Calculated properties

wurtzite GaN with 16.7% Zn and 8.33% Nb on the cation sublattice (cell and ions relaxed to zero stress, single Ga36Zn8Nb4N48 SQS cell) was studied in r²SCAN+rVV10 (remark: this method missed its lab check), where its ε_∞ perpendicular to c equals 5.96 and its high-frequency dielectric constant parallel to the c axis equals 6.18.
ZnO (wurtzite), Ti content 4.17% of cation sites, compensating cation vacancies 4.17% of cation sites (cell and ions relaxed to zero stress, single Zn44Ti2O48 SQS cell) was studied in DFT-PBEsol (remark: the same calculation in r2SCAN+rVV10 missed its lab check), where its ε_∞ perpendicular to c equals 4.88 and its high-frequency dielectric constant parallel to the c axis equals 4.95.
wurtzite AlN with 12.5% Zn and 4.17% Mo on the cation sublattice (cell and ions relaxed to zero stress, single Al40Zn6Mo2N48 SQS cell) was studied in DFT-r2SCAN (remark: the same calculation in r2SCAN+rVV10 missed its lab check), where its ε_∞ perpendicular to c equals 4.97 and its high-frequency dielectric constant parallel to the c axis equals 5.46.
Within DFT-HSE06, wurtzite-structure AlN with 6.25% anion-site occupancy by oxygen and 2.08% charge-compensating metal-site vacancies (Al47N45O3 supercell, zero stress) (remark: the same calculation in r2SCAN+rVV10 missed its lab check) is found to have an ε_∞ perpendicular to c of 4.02 and a high-frequency dielectric constant parallel to the c axis of 4.19.
wurtzite AlN with 25% Mg and 25% Ge on the cation sublattice (cell and ions relaxed to zero stress, single Al24Mg12Ge12N48 SQS cell) was studied in DFT (LDA) (remark: the same calculation in r2SCAN+rVV10 missed its lab check), where its ε_∞ perpendicular to c equals 4.87 and its high-frequency dielectric constant parallel to the c axis equals 5.07.
Within DFT-HSE06, wurtzite AlN with Zn on 8.33% of the cation sites and Hf on 8.33% of the cation sites (stress-free, one quasi-random Al40Zn4Hf4N48 cell) (remark: the same calculation in r2SCAN+rVV10 missed its lab check) is found to have an ε_∞ perpendicular to c of 4.48 and a high-frequency dielectric constant parallel to the c axis of 4.72.
wurtzite AlN with Hf on 6.25% of the cation sites and compensating vacancies on 2.08% of the cation sites (stress-free, one quasi-random Al44Hf3N48 cell) was studied in r²SCAN+rVV10 (remark: this method missed its lab check), where its ε_∞ perpendicular to c equals 4.40 and its high-frequency dielectric constant parallel to the c axis equals 4.60.
wurtzite GaN with 8.33% Zn and 8.33% Si on the cation sublattice (cell and ions relaxed to zero stress, single Ga40Zn4Si4N48 SQS cell) was studied in DFT-HSE06 (remark: the same calculation in r2SCAN+rVV10 missed its lab check), where its ε_∞ perpendicular to c equals 5.04 and its high-frequency dielectric constant parallel to the c axis equals 5.20.
Within DFT-HSE06, wurtzite GaN with Zn on 16.7% of the cation sites and Ta on 8.33% of the cation sites (stress-free, one quasi-random Ga36Zn8Ta4N48 cell) (remark: the same calculation in r2SCAN+rVV10 missed its lab check) is found to have an ε_∞ perpendicular to c of 5.38 and a high-frequency dielectric constant parallel to the c axis of 5.56.
wurtzite AlN with 12.5% Zn and 12.5% Ti on the cation sublattice (cell and ions relaxed to zero stress, single Al36Zn6Ti6N48 SQS cell) was studied in DFT (LDA) (remark: the same calculation in r2SCAN+rVV10 missed its lab check), where its ε_∞ perpendicular to c equals 5.38 and its high-frequency dielectric constant parallel to the c axis equals 5.85.
wurtzite AlN with 8.33% Ca and 8.33% Ti on the cation sublattice (cell and ions relaxed to zero stress, single Al40Ca4Ti4N48 SQS cell) was studied in DFT-HSE06 (remark: the same calculation in r2SCAN+rVV10 missed its lab check), where its ε_∞ perpendicular to c equals 4.53 and its high-frequency dielectric constant parallel to the c axis equals 4.78.
wurtzite GaN with B on 8.33% of the cation sites (stress-free, one quasi-random Ga44B4N48 cell) was studied in r²SCAN+rVV10 (remark: this method missed its lab check), where its ε_∞ perpendicular to c equals 5.37 and its high-frequency dielectric constant parallel to the c axis equals 5.55.
Sb-substituted wurtzite AlN (8.33% cation-site substitution) (cell and ions relaxed to zero stress, single Al44Sb4N48 SQS cell) was studied in DFT-PBEsol (remark: the same calculation in r2SCAN+rVV10 missed its lab check), where its ε_∞ perpendicular to c equals 5.49 and its high-frequency dielectric constant parallel to the c axis equals 5.72.
Within DFT-r2SCAN, wurtzite Al0.75Sc0.25N with 8.33% Zn and 8.33% Ti on the cation sublattice (cell and ions relaxed to zero stress, single Al28Sc12Ti4Zn4N48 SQS cell) (remark: the same calculation in r2SCAN+rVV10 missed its lab check) is found to have an ε_∞ perpendicular to c of 5.28 and a high-frequency dielectric constant parallel to the c axis of 5.63.
Within DFT-r2SCAN, wurtzite AlN with 4.17% Zn and 4.17% Ge on the cation sublattice (cell and ions relaxed to zero stress, single Al44Zn2Ge2N48 SQS cell) (remark: the same calculation in r2SCAN+rVV10 missed its lab check) is found to have an ε_∞ perpendicular to c of 4.29 and a high-frequency dielectric constant parallel to the c axis of 4.48.
Within DFT (LDA), B-substituted wurtzite Al0.75Sc0.25N (4.17% cation-site substitution) (cell and ions relaxed to zero stress, single Al34Sc12B2N48 SQS cell) (remark: the same calculation in r2SCAN+rVV10 missed its lab check) is found to have an ε_∞ perpendicular to c of 5.23 and a high-frequency dielectric constant parallel to the c axis of 5.50.